## SnV2S6 in C2/m, no spin
r2SCAN+D3(BJ) results
energy relative to the ferromagnetically initialized configuration: 165.7 meV per V atom

## C4H7I2NSe2 in Cc
DFT-r2SCAN results
θD^el: 144.6 K

## rhombohedral MnLiC₂O₆ in R-3
WC results
magnetic moment per atom: 0.4 μB/atom

## ScPdSn in P-62m, -1% uniaxial strain along [0001]
DFT-PBEsol results
electronic density of states near the Fermi level (within about 0.2 eV): 0.369 states/eV per atom
elastic strain energy: 0.519 meV/atom
stress along the uniaxial loading direction (positive for tension): -0.730 GPa

## tetragonal RbCsBrI in P4/mmm, -3% uniaxial strain along [100]
DFT-PBEsol results
average volume per atom: 48 Å^3/atom

## trigonal Sn₂BaTe₃ in P-3m1, +2.4% uniaxial strain along [0001], other dimensions held
DFT-PBEsol results
elastic strain energy: 3.669 meV/atom
stress along the uniaxial loading direction (positive for tension): 1.503 GPa

## LuBiO4 in P21/c
DFT-r2SCAN results
formation energy per atom: -2.2 eV/atom

## trigonal Pb₂AuPt in P-3m1
SCAN+rVV10 results
formation energy per atom: -0.2 eV/atom

## CrTi2HfN4 in R3m, at 2 GPa
OFR2 results
electronic density of states near the Fermi level (within about 0.2 eV): 0.315 states/eV per atom
spin polarisation in the vicinity of the Fermi level: -22.48 %
highest spin moment of any atom: 2.269 Bohr magnetons

## FeCu3 in I4/mmm, on the lattice of FeIr3
DFT-r2SCAN results
electronic density of states near the Fermi level (within about 0.2 eV): 0.488 states/eV per atom
Fermi-surface average of vF: 5.330 10⁵ m/s
spin polarisation in the vicinity of the Fermi level: -39.77 %
G_VRH: 28.80 GPa
VRH Young's modulus: 75.07 GPa
elastic constant C11: 93.47 GPa

## cubic ordered FeAl₁.₅Ga₀.₅ in Fd-3m
HISS results
theoretical energy band gap: 0.0 eV

## cubic Pt₃NiSi₈ in Pm-3m, +2.4% biaxial strain in the (110) plane
SCAN+rVV10 results
remark: doubtful
elastic strain energy: 11.04 meV/atom

## TiAgCoCu in Pmmm, on the lattice of TiRhCoCu
mBEEF results
remark: doubtful
electronic density of states near the Fermi level (within about 0.2 eV): 0.770 states/eV per atom
Fermi-surface average of vF: 2.740 10⁵ m/s
spin polarisation in the vicinity of the Fermi level: 1.67 %
highest spin moment of any atom: 1.260 Bohr magnetons

## hexagonal PbHgLa in P6₃mc
LDA (VWN) results
electronic density of states near the Fermi level (within about 0.2 eV): 0.660 states/eV per atom

## InAlSbAs in Pmm2
sX-LDA results
theoretical direct band gap: 0.587 eV

## monoclinic Mg₂BaSi₂O₇ in C2/c, +2% uniaxial strain along [100], other dimensions held
DFT-r2SCAN results
remark: without LO-TO splitting
ω_max(Γ): 1038 cm^-1

## monoclinic GeAl₂S₄ in C2/m
DFT-PBEsol results
remark: doubtful: the gap is so narrow that the bands may be inverted
orientationally averaged effective hole mass (harmonic average): 0.235 m0

## rhombohedral Ag₃AsS₃Te in R3m
DFT-PBEsol results
orientationally averaged effective hole mass (harmonic average): 0.800 m0

## tetragonal Sn₃GaMg₄Ba₂ in P-4m2, +1.5% uniaxial strain along [001], other dimensions held
v2-sregTM results
electronic density of states near the Fermi level (within about 0.2 eV): 0.375 states/eV per atom

## tetragonal Ni₆CuW in P4/mmm
AM05 results
theoretical energy band gap: 0.0 eV

## tetragonal AuCsBr₂ in P4/nmm
HSE12s results
electron effective mass m*: 0.25 m0

## tetragonal MnCaBaO₄ in I4mm
vdW-DF results
magnetic moment per atom: 0.0 μB/atom

## hexagonal Fe₆MnGe₆ in P6/mmm
DFT-PBEsol results
formation energy per atom: -0.2 eV/atom

## Li3PdGa3Sn2 in P-62m
DFT-r2SCAN results
average volume per atom: 18 Å^3/atom

## orthorhombic Al₄Ir₃Co₂ in Pmmm, spins 120° spiral
DFT-PBEsol results
remark: doubtful
total energy relative to the calculation initialised with parallel magnetic moments: 37.25 meV per Co atom

## cubic Mg₆Si₂NF in Fm-3m, -1.6% biaxial strain in the (111) plane
DFT-r2SCAN results
elastic strain energy: 4.046 meV/atom
average in-plane normal stress (+ tensile, − compressive): -2.736 GPa

## trigonal GaAs₅Se₆Te₃ in P3m1, +3% biaxial strain in the (0001) plane
GW (G₀W₀@HSE06) results
remark: doubtful: the result may have an error that comes from the set-up or the analysis
theoretical energy band gap: 0.6 eV

## rhombohedral sodium chromate (Na₂CrO₄) in R-3, -1% biaxial strain in the (0001) plane
DFT-HSE06 results
theoretical energy band gap: 4.4 eV

## monoclinic BiPbTe₃ in P2₁/m
rev-vdW-DF2 results
electronic density of states near the Fermi level (within about 0.2 eV): 0.465 states/eV per atom

## monoclinic SnZr₄S₁₀ in C2/m
PET-OMat-S (machine-learned potential) results
remark: doubtful: it includes the strain energy of another functional's geometry
formation energy per atom: -1.3 eV/atom

## orthorhombic TaCuLi₂Se₂S₂ in Fmm2
DFT-r2SCAN results
formation energy per atom: -1.0 eV/atom

## Ti5Cu4Al in P4/mmm
DFT-PBEsol results
lowest optical-branch frequency at the BZ center (negative for an imaginary mode): 68.74 cm^-1